DSH gives trigonal BiCdLiF6 in P3 a computed band gap of 8.1 eV.
PET-OMat-S (machine-learned potential) gives trigonal ordered K0.5Na0.5ZnSb in P-3m1 an elastic constant C44 of 10.15 GPa, a Poisson's ratio (Hill average) of 0.204, a longitudinal speed of sound in a polycrystal of 3.472 km/s, a transverse speed of sound in a polycrystal of 2.117 km/s and an elastic Debye temperature of 225.2 K.
SG4 predicts that tetragonal Al3N2As in I-4m2 has a density of states within about 0.2 eV of the Fermi level of 0.198 states/eV per atom.
MACE-MPA-0 (machine-learned potential) predicts that tetragonal SnCu2Au2Sb in I4mm (under biaxial strain of +2% in the (001) plane) has a volume of 19 Å³ per atom.
DFT-LDA gives orthorhombic NbW2TiC4 in Pmm2 a formation energy of -0.4 eV per atom.
HSE06 hybrid DFT predicts that orthorhombic Pt3Mo in Pmmn has a lowest optical phonon at the zone centre (negative if imaginary) of 85.89 cm⁻¹.
PET-MAD-S 1.6 (machine-learned potential) gives cubic GaSrBa in F-43m a formation energy of -0.3 eV per atom.
r2SCAN+D3(BJ) gives tetragonal Li4Cs4PoTe3 in I4mm (remark: doubtful: it includes the strain energy of another functional's geometry) a formation energy of -1.2 eV per atom.